Computed values

| Compound | Space group | System | Functional | Result |
|---|---|---|---|---|
| FeLaSi2 | Cmcm | (001) facet, film thickness 6.0 Å | GGA-PBEsol | mean distance to the closest neighbouring atom 2.469 angstrom; film thickness measured between the outermost atomic centers 4.247 angstrom; minimum interatomic distance 2.206 angstrom |
| Au3Sb2 | P-3m1 | (11-20) surface, 9.9 Å film | GGA-PBEsol | mean distance to the closest neighbouring atom 2.689 angstrom; film thickness measured between the outermost atomic centers 7.883 angstrom; minimum interatomic distance 2.625 angstrom |
| Ge3Si2C | P3m1 | (11-20) facet, film thickness 3.7 Å | r²SCAN | mean distance to the closest neighbouring atom 2.095 angstrom; film thickness measured between the outermost atomic centers 2.917 angstrom; minimum interatomic distance 1.799 angstrom |
| AlIn2P3 | Cm | (010) facet, film thickness 6.1 Å | HSE06 | mean distance to the closest neighbouring atom 2.414 angstrom; film thickness measured between the outermost atomic centers 4.553 angstrom; minimum interatomic distance 2.332 angstrom |
| ordered Hf0.4Zr0.6Se0.8Te1.2 | Cm | two-dimensional structure, 1 ML | r²SCAN+D3(BJ) | mean distance to the closest neighbouring atom 2.760 angstrom; thickness t measured between outermost atomic centres 3.890 angstrom; unit-cell parameter a 3.902 angstrom; lattice constant b 33.83 angstrom |
| Al6Ni3PtCo2 | - | thin (100)-oriented layer, approximately 12 Å in thickness, {102}-oriented in the parent tetragonal frame, iridium in place of the outermost cobalt | GGA-PBEsol | mean distance to the closest neighbouring atom 2.462 angstrom; thickness t measured between outermost atomic centres 10.74 angstrom; first-neighbor distance from a substitutional site to the film's host atoms 2.471 angstrom |
| Zr2Hf | Cmcm | (001) facet, film thickness 10.1 Å | r²SCAN | mean distance to the closest neighbouring atom 3.021 angstrom; film thickness measured between the outermost atomic centers 7.510 angstrom; minimum interatomic distance 3.010 angstrom |
| GaCu2Ca2 | - | thin (100)-oriented layer, about 8 Å thick, with magnesium in place of the outermost calcium | GGA-PBEsol | mean distance to the closest neighbouring atom 2.616 angstrom; thickness t measured between outermost atomic centres 6.210 angstrom; first-neighbor distance from a substitutional site to the film's host atoms 2.774 angstrom |
| BiF3 | Cmcm | (001) facet, film thickness 10.9 Å | r²SCAN | mean distance to the closest neighbouring atom 2.270 angstrom; film thickness measured between the outermost atomic centers 9.710 angstrom; minimum interatomic distance 2.135 angstrom |
| Sc5Co2 | C2/c | (001) surface, 6.3 Å film | r²SCAN | mean distance to the closest neighbouring atom 2.403 angstrom; film thickness measured between the outermost atomic centers 5.066 angstrom; minimum interatomic distance 2.325 angstrom |
| SnCu2Pd2 | C2/m | (010) facet, film thickness 8.0 Å | r²SCAN | mean distance to the closest neighbouring atom 2.597 angstrom; film thickness measured between the outermost atomic centers 6.468 angstrom; minimum interatomic distance 2.493 angstrom |
| CdCo2F6 | P-31m | (10-10) surface, 4.5 Å film | HSE06 | mean distance to the closest neighbouring atom 1.949 angstrom; film thickness measured between the outermost atomic centers 3.230 angstrom; minimum interatomic distance 1.886 angstrom |
| Mg3IrAu2 | P4/mmm | (101) surface, 15.0 Å film | r²SCAN | mean distance to the closest neighbouring atom 2.713 angstrom; film thickness measured between the outermost atomic centers 13.98 angstrom; minimum interatomic distance 2.597 angstrom |
| SrRh2Zn | - | (11-20) film, about 11 Å thick (on the ordered crystal's own axes), with Ir for the outermost Rh | GGA-PBEsol | mean distance to the closest neighbouring atom 2.577 angstrom; thickness t measured between outermost atomic centres 9.049 angstrom; first-neighbor distance from a substitutional site to the film's host atoms 2.468 angstrom |
| Al3AuY3Ge2 | P-62m | (10-10) facet, film thickness 12.1 Å | r²SCAN | mean distance to the closest neighbouring atom 2.758 angstrom; film thickness measured between the outermost atomic centers 10.95 angstrom; minimum interatomic distance 2.630 angstrom |
| ZrBr2 | R-3 | (10-11) facet, film thickness 14.5 Å | r²SCAN | mean distance to the closest neighbouring atom 2.677 angstrom; film thickness measured between the outermost atomic centers 14.04 angstrom; minimum interatomic distance 2.627 angstrom |